1. NaLi3NiTeO6 in C2: r²SCAN+U E$_{f}$ -1.8 eV/atom
2. Ca$_{3}$AgSi$_{3}$ (calcium silver silicide) in C2/m, monoclinic: DFT-r2SCAN color coordinate L* 71, CIELAB a* 0.00, b* value -5, C*$_{ab}$ 5